Calculated properties

PBEsol predicts that Cd_Hg (4-fold site) in Rb5Hg19 (I4/m) (site fraction 1/19) has a density of states within about 0.4 eV of the Fermi level of 0.362 states/eV per atom.
HSE06 gives the (110) facet of PdAgZn2 (Fm-3m) (t_film = 10.8 Å) a density of states within about 0.2 eV of the Fermi level of 0.279 states/eV per atom.